DFT results

Compound  System  Method  Remark  Quadrupole coupling C_Q of ¹⁷O [MHz]
a-InGaZnO4 (cooling rate 270 K/ps)  O atom (bonded to 1 In, 1 Ga and 2 Zn; 3.25 Å from the defect) at an O vacancy (charge 0; the missing O was bonded to 1 In, 1 Ga and 2 Zn; nearest metals Ga at 1.5 Å, Zn at 1.8 Å, In at 2.3 Å, Zn at 2.6 Å and Ga at 3.4 Å)  LAK on r2SCAN geometries  such values missed their lab check; a learned potential made the glass; the structure isn't a minimum in HSE06; includes a lasting rearrangement of the glass  3.07